Calculated properties

formula, system, functional, remark, segregation energy from a substitutional site in bulk Ir (negative if bound) (most stable site) [eV]
ruthenium at the [1-10] tilt Σ11 (113) symmetric coincidence-site-lattice grain boundary in FCC Ir, one impurity atom per 0.86 nm², RPBE, the same calculation in r2SCAN missed its lab check, -0.01